rev-vdW-DF2 run on Br substituting for one Co atom at a depth of 4.1 Å in Al/Co-terminated CoAl(110) (remark: this method missed its lab check on pure metals) finished: energy to replace cobalt with bromine, using ferromagnetic solid cobalt and gas-phase HBr minus ½ H2 as reservoirs = 5.45 eV